First-principles data

According to ωB97M-V/SMD//B3LYP-D4, the first intermediate in the aqueous cleavage of the Si-O bond of SiF-O at a corner of the cage Si4O6, whose other corners bear H (a cluster model of SiO2) by water (3 further explicit waters, in pure water, associative path; at this point: adduct) has a Si-O Wiberg bond order (bond to the leaving group) of 0.62, a partial charge on the central Si from IAO population analysis of 1.93 e and a net atomic charge of the leaving O from IAO population analysis of -1.01 e.

At the ωB97M-V/SMD//B3LYP-D4 level, the second intermediate in the aqueous cleavage of the Si-O bond of SiF-O at a corner of the cage Si4O6, whose other corners bear H (a cluster model of SiO2) by acid hydrolysis with H3O⁺ (3 further explicit waters, etchant at 1 mol/L, associative path; at this point: adduct) shows a Si-O Wiberg bond order (bond to the leaving group) of 0.60, a partial charge on the central Si from IAO population analysis of 1.87 e and a net atomic charge of the leaving O from IAO population analysis of -1.02 e.